RPBE on r²SCAN geometries run on NiSi2 (space group Fm-3m), Co dissolved, rich limits set by the pure elements or spontaneous vacancies, ignoring other compounds (remark: the same calculation in r2SCAN missed its lab check; this route is in doubt) finished: Q (V_Ni mechanism, equilibrium, Ni-rich, from the most stable site) = 5.67 eV, activation energy for Si-vacancy-mediated diffusion at equilibrium under Ni-rich conditions, referenced to the most stable site = 1.66 eV, activation energy for Ni-vacancy-mediated diffusion at equilibrium under Si-rich conditions, referenced to the most stable site = 4.73 eV, Q (V_Si mechanism, equilibrium, Si-rich, from the most stable site) = 3.54 eV